{"formula": "Tl2BeGeTe4", "sg": "I-42m", "xc": "r2SCAN+rVV10", "VB1–VB2 splitting [eV]": 0.32}
{"formula": "Mg2H3F", "sg": "Cmcm", "xc": "r2SCAN", "VB1–VB2 splitting [eV]": 0.11}
{"formula": "PbTiO₃", "sg": "P2₁/m, no. 11", "xc": "r2SCAN", "VB1–VB2 splitting [eV]": 0.67}
{"formula": "K₂Zn₃F₈", "sg": "C2/m, no. 12", "xc": "r2SCAN", "VB1–VB2 splitting [eV]": 0.24}
{"formula": "Pb3ZrTi2O9", "sg": "Pmm2", "xc": "r2SCAN", "VB1–VB2 splitting [eV]": 0.62}
{"formula": "RbAgCu₂Cl₄", "sg": "I222, no. 23", "xc": "r2SCAN+rVV10", "VB1–VB2 splitting [eV]": 0.74}
{"formula": "Dy₂Ti₂O₇", "sg": "Fd3̄m, no. 227", "xc": "r2SCAN", "VB1–VB2 splitting [eV]": 0.00}
{"formula": "C₁₂H₈Cl₂N₂O₂Os", "sg": "Pc, no. 7", "xc": "r2SCAN+rVV10", "VB1–VB2 splitting [eV]": 0.00}
{"formula": "ZnIn₄P₄S", "sg": "R3m, no. 160", "xc": "r2SCAN+rVV10", "VB1–VB2 splitting [eV]": 0.00}
{"formula": "C₁₅H₁₁NO₂", "sg": "P1̄, no. 2", "xc": "r2SCAN+rVV10", "VB1–VB2 splitting [eV]": 0.09}
{"formula": "K₂HfGe₂O₇", "sg": "C2/c, no. 15", "xc": "r2SCAN", "VB1–VB2 splitting [eV]": 0.00}
{"formula": "Sr₂CaV₂O₈", "sg": "R3̄m, no. 166", "xc": "r2SCAN", "VB1–VB2 splitting [eV]": 0.00}
{"formula": "CsK₃Na₂Bi₂", "sg": "P3m1, no. 156", "xc": "r2SCAN+rVV10", "VB1–VB2 splitting [eV]": 0.00}
{"formula": "CsRbAuSb", "sg": "P21/m", "xc": "r2SCAN+rVV10", "VB1–VB2 splitting [eV]": 0.71}
{"formula": "Rb2ScInO4", "sg": "P-3m1", "xc": "r2SCAN", "VB1–VB2 splitting [eV]": 0.00}
{"formula": "Co3IrSb12", "sg": "R-3", "xc": "r2SCAN", "VB1–VB2 splitting [eV]": 0.76}
{"formula": "Cs₂RbK(TeO₃)₂", "sg": "P3̄m1, no. 164", "xc": "r2SCAN", "VB1–VB2 splitting [eV]": 0.00}
{"formula": "Ba2ZnMoO6", "sg": "Fm-3m", "xc": "r2SCAN", "VB1–VB2 splitting [eV]": 0.00}
{"formula": "Ba2PdTiO6", "sg": "Fm-3m", "xc": "r2SCAN", "VB1–VB2 splitting [eV]": 0.00}
{"formula": "La(SO₄)(OH)", "sg": "P2₁/c, no. 14", "xc": "r2SCAN", "VB1–VB2 splitting [eV]": 0.00}
{"formula": "NaTbO₂", "sg": "I4₁/amd, no. 141", "xc": "r2SCAN", "VB1–VB2 splitting [eV]": 0.00}
{"formula": "C₂₄H₃₂N₂O₄", "sg": "P1̄, no. 2", "xc": "r2SCAN+rVV10", "VB1–VB2 splitting [eV]": 0.38}
{"formula": "KBe2InF8", "sg": "C2/m", "xc": "r2SCAN", "VB1–VB2 splitting [eV]": 0.01}
{"formula": "Ca2H3I", "sg": "P-3m1", "xc": "r2SCAN", "VB1–VB2 splitting [eV]": 2.30}